DFT results

compound & space group & system & method & remark & substitution energy [eV] \\
\hline
Ca4In2O & I41/amd & Mg substituting for Ca (13-fold site), 1 in 16 & HSE06 hybrid DFT & - & 0.71 \\
RuWO$_5$ & Amm2 & Se replacing O (next to 2 Ru and 1 W), substitution level 1/20 & r2SCAN+rVV10 & doubtful: the cells may differ in a second way, such as a distortion that only some of them made, so their differences needn't come from the stated change & 3.61 \\
Sr$_2$CaInN & P4/mmm & La replacing Sr, substitution level 1/16 & r2SCAN+SOC & doubtful: it includes the strain energy of another functional's geometry & -1.28 \\
MgPd2Au5 & Pbam & Ni substituting for Pd, 1 in 8 & HSE06 hybrid DFT & - & 1.13 \\
Ga$_5$AlN$_5$As & P3m1 & Cd replacing Ga (site 1 of 5), substitution level 1/20 & r2SCAN meta-GGA & doubtful & 1.44 \\
NiC$_4$N$_2$H$_8$O$_4$ & C2/m & F replacing O, substitution level 1/8 & HSE06 hybrid DFT & doubtful: it includes the strain energy of another functional's geometry & 1.24 \\
Ba$_2$Pt$_5$Ga$_4$ & Fmmm & Si replacing Ga, substitution level 1/12 & r2SCAN meta-GGA & - & -0.01 \\
ordered In$_{0.5}$Al$_{0.5}$P & Pm & Cd replacing In (site 3 of 3), substitution level 1/6 & HSE06 hybrid DFT & doubtful: it includes the strain energy of another functional's geometry & 1.51 \\
hexagonal WO$_3$ & P6/mmm & Ag replacing W, substitution level 1/6 & r2SCAN meta-GGA & - & 13.63 \\
Ta$_3$Mo$_2$ & R-3m & vanadium replacing Ta (next to 7 Mo and 7 Ta), substitution level 1/21 & HSE06 hybrid DFT & doubtful: it includes the strain energy of another functional's geometry & 0.26 \\
ZnTe & - & P replacing Zn, substitution level 1/16 & GAM & doubtful: the cell's symmetry or starting geometry may have kept it from a lower structure & 3.18 \\
delafossite AgAlO2 & R-3m & Sb substituting for Al, 1 in 16 & GGA-PBEsol & - & 6.90 \\